Q: What does AM05 give for Sc<sub>2</sub>Pb (P6<sub>3</sub>/mmc, hexagonal)?
A: The formation energy is -0.4 eV/atom.

Task: estimate the DFT (PBEsol) result for HfO2 (P42/nmc).
Answer: formation energy -3.6 eV/atom
Experiment gives HfO2 (phase not stated) a formation enthalpy of -271.1 kcal/mol (298 K).

Task: estimate the PET-OMat-S (machine-learned potential) result for TiTaRuPt (Pmmm, orthorhombic).
Answer: formation energy -0.6 eV/atom

Q: What does DFT (PBE) give for Sr2AlBiO6 (P4/mmm)?
A: The formation energy is -2.2 eV/atom.

Task: estimate the MACE-MPA-0 (machine-learned potential) result for ordered W<sub>0.5</sub>Mo<sub>0.5</sub>N (P-6m2, hexagonal).
Answer: formation energy -0.2 eV/atom

Q: What does PET-MAD-S 1.6 (machine-learned potential) give for YP (F-43m, cubic)?
A: The formation energy is -1.3 eV/atom.
Experimentally, YP (NaCl type, Fm-3m) has a formation enthalpy of -73.7 kcal/mol, or -1.6 eV/atom.

Q: What does BLYP give for Pb<sub>3</sub>ZrTi<sub>2</sub>O<sub>9</sub> (Pmm2, orthorhombic) (remark: doubtful: it includes the strain energy of another functional's geometry)?
A: The formation energy is -2.4 eV/atom.

Q: What does DFT (PBE) give for V<sub>3</sub>Mo<sub>3</sub>C<sub>4</sub> (Amm2, orthorhombic)?
A: The formation energy is 0.0 eV/atom.

Q: What does DFT (PBE) give for ordered Zr<sub>0.25</sub>Ti<sub>0.75</sub>Si<sub>0.5</sub>Ge<sub>0.5</sub> (Pm, monoclinic)?
A: The formation energy is -0.7 eV/atom.

Task: estimate the MACE-MPA-0+D3(BJ) (machine-learned potential) result for Ga<sub>2</sub>AlAs<sub>3</sub> (P-4m2, tetragonal) (ordering with P-4m2 symmetry, 22% of pairs unlike).
Answer: formation energy -0.4 eV/atom

Task: estimate the MACE-MPA-0 (machine-learned potential) result for Fe<sub>4</sub>RhCo<sub>3</sub> (P4/mmm, tetragonal).
Answer: formation energy 0.0 eV/atom

Task: estimate the DFT (PBE) result for Cu2AuCl3 (P-3m1) (remark: doubtful: it includes the strain energy of another functional's geometry).
Answer: formation energy -0.1 eV/atom